First-principles data

Within HISS, interstitial H near the Al$_2$O$_3$/Al$_{0.25}$Ga$_{0.75}$N(0001) interface (3.8 Å from interface 1 into the amorphous Al$_2$O$_3$ layer, Ga-polar Al$_{0.25}$Ga$_{0.75}$N(0001) in contact with a-Al$_2$O$_3$, +1 charge state bonded to 1 O, -1 charge state bonded to 2 Al) (remark: one site in one model; one charge is only metastable; its depth differs with its charge; the same calculation in HSE06 missed its lab check) is found to have a defect transition level (+1/0) above E$_V$ of Al$_{0.25}$Ga$_{0.75}$N of 5.23 eV.
an N vacancy near the interface of Si3N4 on the polar faces of Al0.25Ga0.75N (2.3 Å into the amorphous Si3N4 from interface 2, the N face, (000-1), of Al0.25Ga0.75N against Si3N4, at a site bonded to 3 Si) was studied in HISS (remark: one site in one model; one charge is only metastable; the defect moves or rebonds away from this site; not converged with the cell's size; the same calculation in HSE06 missed its lab check), where its defect transition level (-1/-2) above E$_V$ of Al$_{0.25}$Ga$_{0.75}$N equals 6.19 eV.